Simulation summary

Calculations on a Ga atom (neighbours O at 1.84, 1.85, 1.86 and 1.95 Å; nearest metal Ga at 2.95 Å; 2.09 Å from the defect) at an O vacancy (charge +1; the missing O was bonded to 4 Ga; nearest metals Ga at 1.7 Å, Ga at 2.1 Å, Ga at 2.2 Å, Ga at 2.3 Å and Ga at 3.3 Å) in amorphous Ga2O3 (a-Ga2O3) with HSE06 on r2SCAN geometries (remark: not checked against measurements; a learned potential made the glass; this method's Ga and In couplings were 30 to 70% too small in two measured radicals; the isotropic part lacks core polarization; this form is never the stable one in HSE06) yield an isotropic ⁶⁹Ga hyperfine coupling of 117 MHz, a principal ⁶⁹Ga hyperfine value (smallest in size) of 104 MHz, a principal ⁶⁹Ga hyperfine value (middle in size) of 106 MHz and a principal ⁶⁹Ga hyperfine value (largest in size) of 140 MHz.
Calculations on a Ga atom (neighbours O at 1.82, 1.82 and 1.87 Å; nearest metal Ga at 2.77 Å; 1.57 Å from the defect) with the most spin in its sphere at an O vacancy (charge +1; the missing O was bonded to 2 Ga and 1 Zn; nearest metals Ga at 1.6 Å, Ga at 1.8 Å, Zn at 2.0 Å, Zn at 3.1 Å and Ga at 3.7 Å) in low-density amorphous structure of InGaZnO4 at 5.24 grams per cubic centimetre with r²SCAN (remark: not checked against measurements; a learned potential made the glass; this method's Ga and In couplings were 30 to 70% too small in two measured radicals; the isotropic part lacks core polarization; this form is never the stable one in HSE06) yield an isotropic ⁶⁹Ga hyperfine coupling of 856 MHz, a principal ⁶⁹Ga hyperfine value (smallest in size) of 791 MHz, a principal ⁶⁹Ga hyperfine value (middle in size) of 797 MHz and a principal ⁶⁹Ga hyperfine value (largest in size) of 980 MHz.